compound, case, method, remark, result
"InSb:Mg (F-43m, N_Mg = 2.3×10²⁰ cm⁻³, 1.56% of In sites)", "periodic doping, neutral charge state, lattice vectors held at pristine r2SCAN+rVV10 values, SOC off", TASK on r2SCAN geometries, the same calculation in HSE06 missed its lab check, "calculated hole-induced band gap change in the pristine host (jellium model, equal carrier density) 0.002 eV; optical gap widening in a charged cell of the undoped host with as many holes and a uniform negative background 0.272 eV; conductivity effective mass of the undoped host with an equal hole concentration in jellium 0.353 mₑ; unscreened ħω_p (undoped host, same hole concentration in jellium) 0.938 eV"
"B-doped Si3Ge (P-4m2, 1.04% of Si sites substituted, 3.8×10²⁰ cm⁻³)", "ordered alloy, periodic neutral doping, site next to 4 Si atoms, host r2SCAN lattice (no dopant-induced strain), site symmetry -42m, without spin-orbit coupling", LAK on r2SCAN geometries, "the same calculation in HSE06 missed its lab check; another form is close in energy, and other methods may prefer it", "calculated hole-induced band gap change in the pristine host (jellium model, equal carrier density) 0.007 eV; conductivity effective mass of the undoped host with an equal hole concentration in jellium 0.340 mₑ; unscreened ħω_p (undoped host, same hole concentration in jellium) 1.24 eV"
"GaP:Cd (F-43m, N_Cd = 7.7×10²⁰ cm⁻³, 3.12% of Ga sites)", "periodically repeated neutral dopants, lattice constants fixed at the undoped r2SCAN values, no SOC", LAK on r2SCAN geometries, the same calculation in HSE06 missed its lab check, "calculated hole-induced band gap change in the pristine host (jellium model, equal carrier density) 0.021 eV; conductivity effective mass of the undoped host with an equal hole concentration in jellium 0.489 mₑ; unscreened ħω_p (undoped host, same hole concentration in jellium) 1.48 eV"
"ZnO (hexagonal, P63mc) with 6.25% P occupancy on the Zn site (2.6×10²¹ cm⁻³)", "supercell with periodic neutral dopants, lattice constants from r2SCAN for the undoped host, m site, no spin-orbit", LAK on r2SCAN geometries, the same calculation in HSE06 missed its lab check, calculated band gap change of the undoped host at the same electron concentration in a jellium background -0.026 eV; shift of the absorption edge to higher energy in the dopant-free host with the same number of extra electrons in jellium 1.948 eV; conductivity effective mass of the undoped host with an equal electron concentration in jellium 0.579 mₑ; bare free-carrier plasmon energy of the impurity-free host with the same number of added electrons in jellium 2.51 eV
Ge (Fd-3m) with Zn on 0.781% of the Ge sites (3.4×10²⁰ cm⁻³), "periodic array of neutral dopants, at the undoped r2SCAN lattice, no spin-orbit coupling, conduction band edge taken at L", LAK on r2SCAN geometries, the same calculation in HSE06 missed its lab check, "calculated hole-induced band gap change in the pristine host (jellium model, equal carrier density) 0.003 eV; optical gap widening in a charged cell of the undoped host with as many holes and a uniform negative background 0.581 eV; conductivity effective mass of the undoped host with an equal hole concentration in jellium 0.297 mₑ; unscreened ħω_p (undoped host, same hole concentration in jellium) 1.78 eV"
"Zn-substituted γ-InSe (R3m, 6.25% Zn on the In site, 1.1×10²¹ cm⁻³)", "bulk van der Waals crystal, ordered neutral dopants on the site next to 3 Se and 1 In in the layer's lower half along z, lattice fixed at undoped-host r2SCAN+rVV10 values, 3m site, without spin-orbit coupling", TASK on r2SCAN+rVV10 geometries, "the same calculation in HSE06 missed its lab check; another form is close in energy, and other methods may prefer it", "calculated hole-induced band gap change in the pristine host (jellium model, equal carrier density) 0.036 eV; optical gap widening in a charged cell of the undoped host with as many holes and a uniform negative background 0.928 eV; conductivity effective mass of the undoped host with an equal hole concentration in jellium 0.699 mₑ; unscreened ħω_p (undoped host, same hole concentration in jellium) 1.45 eV"
Mo-site-doped 2H-MoS2 (P63/mmc) with an atomic ratio V/(Mo + V) of 3.12% (5.8×10²⁰ cm⁻³), "layered bulk, periodic dopants (q = 0), undoped r2SCAN+rVV10 cell, w/o SOC", LAK on r2SCAN+rVV10 geometries, the same calculation in HSE06 missed its lab check, "calculated hole-induced band gap change in the pristine host (jellium model, equal carrier density) 0.003 eV; conductivity effective mass of the undoped host with an equal hole concentration in jellium 0.838 mₑ; unscreened ħω_p (undoped host, same hole concentration in jellium) 0.974 eV"